Crystal, Case, Method, Remark, "E_seg(6→surface), negative = favourable [eV]", "Subsurface segregation energy from layer 6 to layer 2, negative if favored [eV]", "ΔE_seg from layer 6 to layer 3, negative when the atom prefers layer 3 [eV]", "Segregation energy from the sixth to the fourth atomic layer, negative if favourable [eV]"
InP(110) clean surface, "neutral Sb atom on P's site, lateral cell area of 1.47 nm²", r²SCAN+rVV10, this method missed its lab check, -0.68, -0.09, -0.12, -0.02
InN(10-10) clean surface, "neutral As atom on N's site, lateral cell area of 1.61 nm²", HSE06-D3(BJ)//r²SCAN+rVV10, r2SCAN+rVV10 missed its lab check, -2.05, -0.40, -0.31, -0.03
AlAs(110) clean surface, "neutral Cd atom on Al's site, lateral cell area of 1.36 nm²", rev-vdW-DF2//r²SCAN+rVV10, r2SCAN+rVV10 missed its lab check, -0.63, -0.17, -0.07, -0.01
AlAs(110) clean surface, "neutral In atom on Al's site, lateral cell area of 1.36 nm²", rev-vdW-DF2//r²SCAN+rVV10, r2SCAN+rVV10 missed its lab check, -0.39, -0.08, -0.03, 0.00
GaP(110) clean surface, "neutral As atom on P's site, lateral cell area of 1.25 nm²", RPBE//r²SCAN+rVV10, r2SCAN+rVV10 missed its lab check, -0.31, -0.03, -0.05, 0.00